Calculated properties

Calculations on fcc argon (Fm-3m) with HSE06+D3 yield a lattice constant a of 5.619 Å, a density of 1.495 g/cm³ and a mean distance to the nearest neighbour of 3.973 Å. Experimentally, it has a = 5.312 Å (fcc, 4.2 K) and a density of 1.77 g/cm³ (fcc). With TASK, we obtain for CdHfO3 (cadmium hafnate) (R3c) (R3 order with 100% unlike pairs) a calculated band gap of 4.07 eV. Calculations on Bi2FeNb6 (P-62m) with r2SCAN meta-GGA yield a volume of 18.9 Å³/atom. With DFT (PBEsol), we obtain for Zn2IrSc3 (I4/mmm) (+1% biaxial strain in the (001) plane) a volume of 17.4 Å³/atom.